Calculated properties

HSE06 predicts that an interstitial N atom (N_i) in HZO (HfZrO4) in Pc, no. 7 (spin magnetic moments of 0 and 1 μB in charge states +5 and +4, respectively, metastable in charge state +5) (remark: a lower electronic state was found; one charge is never the lowest (negative U); an unsure charge correction; a lower structure may be missing; the host also self-traps holes; such energies were too low in their lab check) has an E_opt (vertical), hole photoionization to the valence band from charge +5 of 1.89 eV.